Simulation summary

* ZrO2(-111) (monoclinic, hydroxylated, bridging OH at 4.5 nm⁻²), I atom (bonded to 2 Zr of the surface) of reacted SiH2I2 (split into SiH2 (on O and Zr), I (on Zr) and I (with no bond to the surface)), adsorption density 0.75 nm⁻²: r²SCAN ΔSCF on r²SCAN+rVV10 geometries (remark: its lab check passed, but had no case like this; other products may be lower) I 3d5/2 BE (vs. E_vac of the adsorbate-free surface, one-point calibration to experiment) 623.47 eV
* hydroxylated m-HfO2(-111) with terminal and bridging OH coverages of 2.3 and 2.3 nm⁻², I atom (bonded to C, and to Hf of the surface) of intact adsorbed EtI, adsorption density 0.76 nm⁻²: r²SCAN ΔSCF on r²SCAN+rVV10 geometries (remark: its lab check passed, but had no case like this) I 3d5/2 BE (vs. E_vac of the adsorbate-free surface, one-point calibration to experiment) 625.99 eV
* bare (001) surface of C54-TiSi2, I atom (bonded to Hf, and to Ti of the surface; one of 4 alike) of intact adsorbed HfI4, adsorption density 0.64 nm⁻²: r²SCAN ΔSCF on r²SCAN+rVV10 geometries (remark: its lab check passed, but had no case like this; the thin slab distorts; the surface is metastable, as it has a lower form) BE(I 3d5/2) relative to the Fermi edge with single-line experimental calibration 619.72 eV
* amorphous Si3N4 with 4.3 NH2 and 4.3 NH per nm², I atom (bonded to Si) of intact adsorbed SiH2I2, coverage 0.86 per nm²: PBEsol ΔSCF on r²SCAN+rVV10 geometries (remark: its lab check passed, but had no case like this; one small patch, and a learned potential made the glass; the surface is metastable, as it has a lower form; partly dissociated, with a bond stretched by over 18%) I 3d5/2 BE (vs. E_vac of the adsorbate-free surface, one-point calibration to experiment) 623.91 eV